{"formula": "rhombohedral ordered GeS1.75Se0.25", "sg": "R3m", "xc": "BLYP", "ΔHf [eV/atom]": -0.15}
{"formula": "wurtzite GaAs", "sg": "P63mc", "case": "-1% biaxial strain in the (10-10) plane", "experiment": "unstrained GaAs (F-43m): band gap = 1.42 eV (298 K, direct)", "xc": "HSE06@PBE", "calculated Eg^dir [eV]": 1.284}
{"formula": "cubic strontium titanium oxide", "xc": "AM05", "remark": "doubtful", "directional harmonic mean hole mass ⟨1/mh*⟩⁻¹ [m0]": 1.139}
{"formula": "tetragonal La2NiGaSb4", "sg": "P-4m2", "xc": "PBEsol", "N(E) within ~0.2 eV of EF [states/eV per atom]": 0.371}
{"formula": "orthorhombic GeSi5", "sg": "Cmc21", "xc": "rSCAN", "calculated electronic band gap [eV]": 0.63}
{"formula": "orthorhombic Al3P2As", "sg": "Pmm2", "case": "shear strain of +3.6% between the [001] and [100] directions", "xc": "GFN1-xTB (tight binding)", "energy difference ΔE with respect to the unstrained lattice [meV/atom]": 3.957, "τ [GPa]": 1.641}
{"formula": "SnBiInTe4", "case": "two-dimensional crystal, in-plane εxx = εyy = +1.5%", "xc": "PBEsol", "directional harmonic mean hole mass ⟨1/mh*⟩⁻¹ [m0]": 0.216, "energy difference ΔE with respect to the unstrained lattice [meV/atom]": 2.841, "average in-plane stress (tensile positive) [N/m]": 1.316}
{"formula": "GaB2N2P", "sg": "P3m1", "xc": "WC", "calculated electronic band gap [eV]": 0.71}
{"formula": "monoclinic ordered Co2Hf0.5Zr0.5Si2", "sg": "C2/m", "case": "(001) in-plane biaxial strain of -2.4%", "xc": "r²SCAN", "N(E) within ~0.2 eV of EF [states/eV per atom]": 0.485}
{"formula": "triclinic Zr7P4O8", "sg": "P-1", "xc": "r²SCAN", "mass density [g/cc]": 4.818, "average nearest-neighbor distance ⟨dNN⟩ [Å]": 2.202, "a-axis lattice constant [Å]": 6.482, "b-axis lattice constant [Å]": 6.739, "lattice parameter c [Å]": 7.793, "P-site bond length averaged over the 4 nearest neighbours [Å]": 2.618}
{"formula": "orthorhombic-I hafnium dioxide", "xc": "MACE-MPA-0+D3(BJ) (machine-learned potential)", "relative total energy (P21/c phase taken as zero) [meV/atom]": 7.80}
{"formula": "cubic Ga4PN3", "sg": "P-43m", "xc": "PBE", "mass density [g/cc]": 5.289, "average nearest-neighbor distance ⟨dNN⟩ [Å]": 2.056, "a-axis lattice constant [Å]": 4.798, "N-site bond length averaged over the 4 nearest neighbours [Å]": 2.030}
{"formula": "CuAu-I ordered Ga0.5In0.5As", "sg": "P-4m2", "case": "under 1.5 GPa pressure", "experiment": "Ga0.5In0.5As (alloy, F-43m): band gap = 0.72 eV (polycrystal, 300 K, direct, n = 5e16 to 2.5e18 cm-3, photoconductivity)", "xc": "LDA", "calculated electronic band gap [eV]": 0.00}
{"formula": "monoclinic ordered Sn0.5Si1.5GeC", "sg": "Cm", "case": "uniaxially strained by -2% along [001]", "xc": "PBE", "calculated electronic band gap [eV]": 0.00}
{"formula": "monoclinic SiCO4", "sg": "P2", "case": "(001) in-plane biaxial strain of +3%", "xc": "SevenNet-0 (machine-learned potential)", "energy difference ΔE with respect to the unstrained lattice [meV/atom]": 9.533, "avg. in-plane stress (+ = tension) [GPa]": 4.971}
{"formula": "β-silicon nitride", "sg": "P63/m", "xc": "non-SCC DFTB (tight binding)", "minimum optical phonon frequency ω_min at the Γ point (imaginary modes negative) [cm⁻¹]": 132.5}